First-principles data

NiMgLa2O6 (R-3, #148) by r2SCAN+U+rVV10 → net magnetic moment 0.00 μB/atom